When triclinic InCuSeS [P1] is calculated with DFT-LDA (remark: doubtful: it includes the strain energy of another functional's geometry), the formation energy is -0.5 eV per atom.